DFT results

crystal, space group, system, theory, remark, result
CoPtZn2, Fm-3m, "(110) surface, 10.4 Å film", DFT (r2SCAN), -, density of states within about 0.2 eV of the Fermi level 0.434 states/eV per atom; spin polarisation near the Fermi level -31.03 %; largest spin moment on one atom 1.858 μB
NbS2, P-6m2, "As substituting for S (site 3 of 4), 1 in 24", optB88-vdW, -, density of states within about 0.4 eV of the Fermi level 0.724 states/eV per atom
monoclinic Al2AsP, No. 11, -, r2SCAN+D4, -, electron effective mass 0.22 electron masses
monoclinic BIn4Sb5, No. 8, "Cd_In defect (site 1 of 2), 1 in 12", hybrid DFT (HSE06), -, substitution energy 0.5 eV
hexagonal B4Rh3Sc, No. 176, "neutral V_B defect (8-fold site), 32-atom cell, from the pure elements", DFT-PBEsol, -, formation energy 1.8 eV
tetragonal CrIrPt2, No. 123, "Cu_Pt defect, 1 in 16", DFT-PBEsol, -, density of states within about 0.4 eV of the Fermi level 0.990 states/eV per atom; spin polarisation near the Fermi level 51.44 %; net spin moment of the cell 17.47 μB; largest spin moment on one atom 2.414 μB
monoclinic Al3C3Hf4Ti2, No. 15, "B_C defect (site 2 of 2), 1 in 6", HISS, -, density of states within about 0.4 eV of the Fermi level 0.280 states/eV per atom
ilmenite nickel titanate, No. 148, "Ba_Ti defect, 1 in 8", RS-DDH, not the ground state; doubtful, calculated widest gap near the Fermi level 1.098 eV
cubic Cs2I6Mn, No. 225, -, PBEsol+DMFT, -, largest lasting moment of a d shell in the paramagnet 3.773 μB; largest instantaneous moment of a d shell 3.938 μB
ScNb2Si2, P4/mbm, "(100) surface, 6.9 Å film", SevenNet-l3i5 (machine-learned potential), -, surface energy 2.0 J/m²
orthorhombic GeSSe, No. 25, "2D sheet, 3 layers", rVV10, doubtful, work function 4.6 eV
tetragonal CuY3Zn2 (101) surface, No. 123, 9.9 Å film, SG4, doubtful: it includes the strain energy of another functional's geometry, surface energy 1.4 J/m²
AlHf2N MAX phase, -, "neutral H_i defect, 32-atom cell, from the pure elements", DFT (r2SCAN), -, formation energy -0.1 eV
trigonal Al2As3In4P3, No. 156, "Pb_Al defect (site 1 of 2), 1 in 8", PBEsol+D3, "doubtful: the moment doesn't fit the electron count, so bands are partly filled on this k-mesh", net spin moment of the cell 0.523 μB; largest spin moment on one atom 0.061 μB
tetragonal CaIr2Nb2, No. 139, -, PET-OMAD-S (machine-learned potential), -, bulk modulus 152 GPa
triclinic BaCrF8Sr2, No. 2, "neutral Cu_i defect, 36-atom cell, from the pure elements", r2SCAN+rVV10, -, formation energy 3.0 eV